Simulation summary

With rev-vdW-DF2, we obtain for the decomposition of adsorbed TiI to Ti and I adatoms over aluminum-terminated gamma-TiAl(110) a Ti-I bond length in the transition state (breaking bond) of 5.29 Å, a magnitude of the TS imaginary frequency with the slab atoms held fixed of 9 cm⁻¹, a Q_ads^TS (Bader, net) of -0.20 e and a ΔE_ZPE‡ for the forward reaction of -0.01 eV.